Simulation summary

With r²SCAN+U, we obtain for Cs3NiCl5 in P21/m a cell volume per atom of 31.9 A^3/atom.

Calculations on wurtzite-derived Mg2SbN3 in Cmc21 with r²SCANh yield a magnetization M of 0.00 μB per atom.

Calculations on monoclinic TiSnF8 in P2 with r²SCAN+rVV10 yield a mass per unit volume of 4.02 g/cm3, an energy above the convex hull of competing phases of 59 meV per atom and a cohesive energy Ec of 4.65 eV per atom.

As measured, SnO2 (rutile, P42/mnm) has a formation enthalpy of -138.8 kcal/mol. With r²SCAN+rVV10, we obtain for orthorhombic SnO2 (tin(IV) oxide) in Pnma a heat of formation of -1.84 eV per atom.

Calculations on orthorhombic ScPt2 in Immm with r²SCAN yield a heat of formation of -1.02 eV per atom.

Calculations on trigonal La2CI2 in P-3m1 with r²SCAN+rVV10 yield a calculated band gap Eg of 0.50 eV.

With r²SCAN+rVV10, we obtain for monoclinic HgTi2N2Cl4 in Pc a calculated band gap Eg of 0.86 eV.

Calculations on monoclinic CsSbO2 in C2/c with PBE yield a magnetization M of 0.00 μB per atom.

With an optimally tuned hybrid (PBE-based, with a spin-orbit correction), we obtain for AcCuCl4 in I41/a a calculated lowest direct band gap minus fundamental band gap from the optimally tuned hybrid of 0.07 eV.

Calculations on orthorhombic HfOsB2 in Pnma with r²SCAN yield a cell volume per atom of 11.4 A^3/atom.

Calculations on orthorhombic Cs2CaCl4 in Cmcm with r²SCAN+rVV10 yield a magnetization M of 0.00 μB per atom.

Calculations on tetragonal CaRuGe in P4/nmm with r²SCAN yield a cell volume per atom of 20.6 A^3/atom.

Calculations on Y12Ni2Al5 in Immm (no spin) with r²SCAN yield a heat of formation of -0.26 eV per atom.

Calculations on cubic La2MnGeO6 in Pn-3 with r²SCAN+U yield a cell volume per atom of 12.3 A^3/atom.

Calculations on CsCoCl3 in P63/mmc with r²SCAN+rVV10 yield a mass per unit volume of 3.79 g/cm3, an energy above the convex hull of competing phases of -32 meV per atom and a cohesive energy Ec of 3.60 eV per atom.

In the lab, Bi2S3 (orthorhombic, Pnma) shows a formation enthalpy of -143.1 kJ/mol (298 K). Calculations on trigonal Bi2S3 (bismuth sulphide) in P-3m1 with r²SCANh yield a heat of formation of -0.38 eV per atom.